compound	space group	system	functional	remark	result
KSnBr3	Cmcm	(100) surface, 6.4 Å film	PBEsol	-	average nearest-neighbor distance 2.937 angstrom; distance between the top and bottom atomic planes of the slab 5.967 angstrom; min. internuclear distance 2.738 angstrom
Ti<sub>5</sub>Rh<sub>4</sub>Pt (110)	P4/mmm	d<sub>slab</sub> = 6.1 Å	r²SCAN	-	average nearest-neighbor distance 2.603 angstrom; distance between the top and bottom atomic planes of the slab 4.646 angstrom; min. internuclear distance 2.513 angstrom
MnCu2Ga	Fm-3m	(110) surface, 8.3 Å film	PBEsol	-	average nearest-neighbor distance 2.514 angstrom; distance between the top and bottom atomic planes of the slab 6.787 angstrom; min. internuclear distance 2.500 angstrom
Zr2V3Ir	P63/mmc	(10-10) surface, 8.9 Å film	r²SCAN	-	average nearest-neighbor distance 2.607 angstrom; distance between the top and bottom atomic planes of the slab 7.312 angstrom; min. internuclear distance 2.362 angstrom
BaNi2Ge	R-3m	(11-20) surface, 4.1 Å film	r²SCAN	-	average nearest-neighbor distance 2.488 angstrom; distance between the top and bottom atomic planes of the slab 2.587 angstrom; min. internuclear distance 2.292 angstrom
BaSr<sub>2</sub>In<sub>3</sub>	-	(101) surface slab, t<sub>film</sub> ≈ 8 Å, surface ∥ parent {310}_cubic, outermost In → Ga	PBEsol	-	average nearest-neighbor distance 3.277 angstrom; geometric thickness (center to center of the outermost atoms) 6.124 angstrom; nearest-neighbour separation between a substitutional atom and the host film 2.941 angstrom
MgZr3Pt2PdAl2	Amm2	(010) surface, 12.4 Å film	r²SCAN	-	average nearest-neighbor distance 2.671 angstrom; distance between the top and bottom atomic planes of the slab 10.87 angstrom; min. internuclear distance 2.534 angstrom
LaYAgCu (110)	P4mm	d<sub>slab</sub> = 10.0 Å	r²SCAN	-	average nearest-neighbor distance 2.885 angstrom; distance between the top and bottom atomic planes of the slab 7.864 angstrom; min. internuclear distance 2.781 angstrom
Ba2PN3	Cmcm	(110) surface, 10.9 Å film	r²SCAN	-	average nearest-neighbor distance 1.984 angstrom; distance between the top and bottom atomic planes of the slab 10.82 angstrom; min. internuclear distance 1.590 angstrom
Ti<sub>6</sub>IrCo (100)	I4/mmm	d<sub>slab</sub> = 8.5 Å	r²SCAN	doubtful	average nearest-neighbor distance 2.598 angstrom; distance between the top and bottom atomic planes of the slab 6.436 angstrom; min. internuclear distance 2.513 angstrom
Ni<sub>2</sub>CuSn<sub>4</sub> (10-11)	R-3m	d<sub>slab</sub> = 7.1 Å	r²SCAN	-	average nearest-neighbor distance 2.547 angstrom; distance between the top and bottom atomic planes of the slab 5.485 angstrom; min. internuclear distance 2.455 angstrom
Mo4ReS9Te	Cm, no. 8	2D sheet, 2 monolayers	r2SCAN+D3(BJ)	-	average nearest-neighbor distance 2.412 angstrom; geometric thickness (center to center of the outermost atoms) 9.915 angstrom; avg. interlayer spacing 6.365 angstrom